DFT results

conversion of adsorbed HCOOH and adsorbed fluorine into adsorbed HCOO and adsorbed HF on Rh(111) / rev-vdW-DF2 / dTS(O-H), breaking bond 1.28 Å / TS H···F distance (bond formation) 1.09 Å / rigid-slab imaginary frequency at the first-order saddle point, given as a positive number 108 cm⁻¹ / net Bader charge of the adsorbate at the transition state -0.63 e
the gas-phase dissociative ionization e⁻ + Zr(SH) → Zr⁺ + SH + 2 e⁻ / ωB97M-V//ωB97X-D3(BJ) (remark: not checked against measurements; a ground state's spin is unsure; an atom's spin-orbit lowering may be too small; the neutral has a lower form) / thermodynamic threshold (T = 0 K) 9.97 eV
3C-SiC, Zn incorporated on the Si sublattice, neutral defect with 2 unpaired electrons, concentration 1 × 10²⁰ cm⁻³ / PBEsol (partly with r2SCAN force constants) + T-matrix and Boltzmann transport (remark: the same calculation in r2SCAN missed its lab check; leaves out scattering by the defect's spin or reorientation; rough, as its spin state depends on the k-points) / mean defect-induced phonon scattering rate at 2 THz 1.2 ns⁻¹ / mean defect-induced phonon scattering rate at 3 THz 11 ns⁻¹ / mean defect-induced phonon scattering rate at 4 THz 240 ns⁻¹ / mean defect-induced phonon scattering rate at 6 THz 160 ns⁻¹ / mean defect-induced phonon scattering rate at 8 THz 110 ns⁻¹ / mean defect-induced phonon scattering rate at 12 THz 100 ns⁻¹
reaction CuCl* + SiH3* → Cu* + SiH3Cl* on Cu(111) / rev-vdW-DF2 (remark: this method puts whole depositions too far uphill) / reaction energy relative to isolated adsorbed species, without coadsorbate interactions 0.55 eV
hexagonal YNi4B (space group P6/mmm), (10-11) surface orientation, [-12-10] transport direction, no grain boundaries, purely diffuse surface scattering / r2SCAN + a Boltzmann size-effect model (remark: not checked against measurements; its bulk resistivity comes from a calculation that missed its lab check) / ρ_film (5 nm, 295 K) 50.2 uOhm cm / ρ_film (10 nm, 295 K) 39.8 uOhm cm / ρ_film (20 nm, 295 K) 34.1 uOhm cm
InGaZnO4 quenched into the amorphous state at 270 K ps⁻¹, O atom (bonded to 1 In, 1 Ga and 1 Zn; 3.56 Å from the defect) at interstitial H (charge -1; as a hydroxyl; nearest metals Ga at 2.4 Å, In at 2.6 Å, In at 2.6 Å, Zn at 3.0 Å and Ga at 3.2 Å) / DFT (r2SCAN) (remark: such values missed their lab check; a learned potential made the glass; it may ionize in a larger cell; metals trap two of the electrons, and in HSE06 such forms are almost never as stable as charge +1; includes a lasting rearrangement of the glass) / NQCC C_Q for ¹⁷O 4.27 MHz / quadrupolar asymmetry 0.52
Ir_4 cluster on the clean RuAl(110) surface, adsorbed without reacting with the surface / DFT (PBEsol) (remark: the same calculation in r2SCAN+rVV10 missed its lab check; a larger cell may hold a lower, longer shape) / energy of the heaped or upright form less the flat-lying form 1.36 eV
Chevrel phase CdMo6Se8, at the r2SCAN equilibrium geometry / LAK + Boltzmann transport with a constant mean free path (remark: the same calculation in r2SCAN missed its lab check) / Hall carrier density at 295 K from the absolute value of the average Hall coefficient 0.849 ×10²² cm⁻³ / Hall mobility μH at 295 K per nanometer of mean free path 1.54 cm2/V·s
reaction Ru(EtCp)2(g) + 7 N2H4(g) → Ru(s) + 14 HCN(g) + 16 H2(g) / optB88-vdW//rev-vdW-DF2 (remark: this method missed its lab check, putting depositions too far uphill) / reaction energy from total electronic energies 16.06 eV / ΔG at 200 °C with each gas at 1 bar -3.24 eV / ΔG at 300 °C with each gas at 1 bar -6.34 eV / ΔG at 400 °C with each gas at 1 bar -9.48 eV
nitrogen-on-oxygen substitutional defect in amorphous indium-gallium-zinc oxide (In:Ga:Zn molar ratio of 2:1:2), charge +1, as N bonded to an O, with O bonded to Zn at 2.19 Å, In at 2.24 Å, and N bonded to Ga at 1.92 Å, In at 2.13 Å, In at 2.21 Å / DFT (r2SCAN) (remark: a learned potential made the glass) / O–N distance 1.520 Å / highest harmonic wavenumber of the defect with the host atoms frozen 752 cm⁻¹ / Bader charge on that O atom -0.86 e / Bader charge on that N atom -0.89 e
cubic Al2Y (space group Fd-3m), Y_Al–V_Al defect complex / RPBE (remark: not checked against measurements) / binding energy Eb (positive means attraction) for Al vacancy and Y on Al's site 0.45 eV
cubic Al3Zr (space group Pm-3m), Cl at an interstitial site / RPBE (remark: not checked against measurements) / relative formation energy of Cl (most stable site = 0) under extreme Al-rich conditions, at which a native defect forms at no energy cost 3.29 eV / relative formation energy of Cl (most stable site = 0) under extreme Zr-rich conditions, at which a native defect forms at no energy cost 2.40 eV / relative formation energy of Cl (most stable site = 0) at chemical potentials midway between the two limits 2.73 eV
transition state 1 of the Si(NH2)2(OH)-NHSiH3 + OH⁻ reaction in water (Si-N cleavage, silicon nitride cluster model), 1 further explicit water, etchant at 1 mol/L, associative path; at this point: Si-O forms / ωB97M-V/SMD//B3LYP-D4 / Si-N WBO (bond to leaving group) 0.72 / intrinsic atomic orbital partial charge on the central silicon atom 1.75 e / leaving N atom charge (IAO) -1.20 e / bond order (Wiberg) of the nascent Si–O bond 0.20
S adatom on a freestanding h-BN monolayer / r2SCAN+rVV10 (remark: not checked against measurements) / binding energy of the free neutral atom to the sheet (positive if bound) 0.77 eV
tetragonal (P42/nmc) HfO2 with Al on 12.5% of the cation sites and compensating vacancies on 3.12% of the O sites, with the dopants clustered on neighbouring sites, stress-free, Hf28Al4O62 cell / r2SCAN+rVV10 (remark: this method missed its lab check; the tetragonal cell is distorted, and is tetragonal only on average) / total energy difference with respect to the polar Pca2_1 polymorph 1.0 meV per formula unit
transition state for O diffusion into Ir(111), 1.7 O/nm², most stable surface site ↔ most stable subsurface site within the top 2.15 Å / rev-vdW-DF2 / O vibrational frequency (lower of two transverse modes, frozen lattice) 658 cm⁻¹ / larger of the two oxygen normal-mode frequencies transverse to the reaction path with the host immobilized 660 cm⁻¹
orthorhombic NiSi (space group Pnma), Na incorporated on the Ni sublattice / RPBE on r2SCAN geometries (remark: not checked against measurements) / dissolution energy of Na with elemental bulk Na and Ni as reference states 4.16 eV
zinc-blende BP (space group F-43m), interstitial Si, charge +2, no free-carrier scattering, 1e20 defects/cm³ / HSE06 (partly with r2SCAN force constants) + T-matrix and Boltzmann transport (remark: the same calculation in r2SCAN missed its lab check on dopants that give free carriers; from a small supercell, whose images affect the defect strongly; the force constants are rough) / LTC at 300 K with the defect modelled as massless and altering only the interatomic force constants 246 W m-1 K-1
Al–CH3CH(CH2)CH3 bond cleavage in Al(CH3CH(CH2)CH3)2Cl* giving Al(CH3CH(CH2)CH3)Cl* + CH3CH(CH2)CH3* on the Al termination of Al3Ta(110) / optB88-vdW//rev-vdW-DF2 (remark: the same calculation in rev-vdW-DF2 missed its lab check; the top lies below the separated reactants or products) / energy of the activated complex relative to the reactant in the gas phase -1.66 eV
bare W(110), reaction HfCp(OMe)3 → C8H13HfO3* + H* (by C-H scission; HfCp(OMe)3 = (cyclopentadienyl)trimethoxohafnium) at a full inhibitor layer of acetylacetone (enol) (bound by Hacac → C5H7O2* + ½ H2; 2.7 per nm²), 1.48 nm² cell / r2SCAN+rVV10 / reacting C-H distance at the transition state 1.54 Å / reacting H-W distance at the transition state 2.24 Å / reacting C-W distance at the transition state 2.23 Å
NiAl (space group Pm-3m), (2 2 -1) surface, unreconstructed, vicinal to (110), lowest-energy edge termination in PBEsol at midway chemical potentials, whose least coordinated atom is Al with 7 neighbours, with 0.5 more Al atoms per period than the crystal and its terraces would have / LDA on rescaled PBEsol geometries (remark: not checked against measurements) / vacuum work function 4.6 eV
HfZrO4 (space group Pc), Co on Hf's site, net spin 4 μB at charge +1 and 5 μB at charge 0, in a metastable form at charge +1 / DD-r2SCAN (remark: the same atoms are lower as another defect; may be a broken-symmetry spin state; from an extrapolated curve; such values missed their lab check) / lattice relaxation energy in charge state +1, starting from the relaxed structure of charge state 0 1.05 eV / HR factor, q = +1, starting at the q = 0 geometry 32
gaseous SnH3(vinyl), name: trihydrido(vinyl)tin / r2SCAN-D4//ωB97X-D3(BJ) (remark: not checked against measurements; the ion is at best metastable) / adiabatic electron affinity -0.27 eV / E(neutral) − E(anion) at the anion's equilibrium geometry 0.97 eV
the reaction HCHO* → CH2* + O* on Mo(111) / rev-vdW-DF2 (remark: not checked against measurements) / reaction energy relative to isolated adsorbed species, without coadsorbate interactions -0.97 eV
(001) silicon with a SiO2 overlayer, Si dangling bond (backed by three Si, a model of the Pb1 centre) near the interface, 0.6 Å into the Si from interface 2, total charge 0, reaction: Si-H + HCl → Si-Cl + H2 / r2SCAN+rVV10 + transition-state theory with a kT/h prefactor (remark: one path at one site in one model; not checked against measurements) / base-10 logarithm of the zero-point-corrected forward rate in s⁻¹ at 125 °C 0.8 / base-10 logarithm of the zero-point-corrected forward rate in s⁻¹ at 400 °C 6.0 / log10(k_rev/s⁻¹) with zero-point energy correction at 125 °C -8.0 / log10(k_rev/s⁻¹) with zero-point energy correction at 400 °C 0.8
bare Pt(111), one impact of a neutral 4 eV Xe atom, incident at 45° from the normal, on a line that passes 1.34 Å from Pt at the top and 1.03 Å from Pt at the top, slab at 0 K, at the moment of the greatest force on the projectile / PBEsol on r2SCAN geometries (remark: not checked against measurements; one trajectory, not a mean) / potential energy change ΔE_pot from the resting slab and far-off projectile 1.18 eV
amorphous SiO2 with one added Rb atom, EF = E_CBM − Eg/2 / r2SCAN+rVV10 on r2SCAN geometries (remark: not checked against measurements; a learned potential made the glass) / minimum-energy charge state q 1 e
dissociative electron attachment to gas-phase YS yielding S⁻ and Y / ωB97M-V//ωB97X-D3(BJ) (remark: not checked against measurements; an atom's spin-orbit lowering may be too small) / thermodynamic threshold (T = 0 K) 3.00 eV
gas-phase dissociation AsH2(NEtMe) → AsH(NEtMe) + H / PBE0-D3(BJ)//ωB97X-D3(BJ) (remark: not checked against measurements) / D_0 2.71 eV
single Sn-for-Ta substitution 0.8 Å under the terminating Si plane of TaSi2(10-12), relaxed Sn position: off-site / rev-vdW-DF2 (remark: this method missed its lab check on pure metals; reference state: metastable, as a structure with a displaced host atom lies lower) / segregation energy relative to the equivalent site 4.2 Å below the surface (negative if this site is favored) -3.26 eV
hexagonal close-packed Ti, O at an interstitial site, minimum-energy geometry along the jump path / RPBE (remark: the same calculation in PBEsol missed its lab check) / algebraically smallest eigenvalue of Pij, the elastic dipole tensor (positive if the crystal expands) 1.9 eV / intermediate principal elastic dipole component (sign convention: positive = expansive) 1.9 eV / elastic dipole tensor, max. principal value (> 0 for expansion) 3.6 eV
ferroelectric LiNbO3 (space group R3c), Mg at an interstitial site / DFT (r2SCAN) (remark: the guest may have taken a host atom's site) / nearest-neighbor Mg-O distance (charge state +2) 2.01 Å